Calculated properties

| compound | symmetry | case | theory | result |
|---|---|---|---|---|
| orthorhombic Si$_{5}$GeC$_{4}$ | Imm2, #44 | -2% uniaxial strain parallel to [100] | DFT (r2SCAN) | unit cell dimension a 3.095 Å; unit-cell edge length b 16.52 Å; unit cell dimension c 4.608 Å; mass per unit volume 3.680 g/cm³; nearest-neighbor distance averaged over all atoms 1.940 Å; smallest first-neighbour distance of carbon 1.887 Å |
| tetragonal Au$_{3}$Sc$_{5}$ | P4/mmm, #123 | - | MACE-MPA-0 (machine-learned potential) | formation enthalpy -0.58 eV atom⁻¹ |
| triclinic InPdF$_{6}$ | P$\bar{1}$, #2 | - | SevenNet-0 (machine-learned potential) | bulk modulus B 24 GPa |
| MnFe | Pm-3m | - | DFT (PBEsol) | total magnetic moment per atom 1.52 μ_B/atom |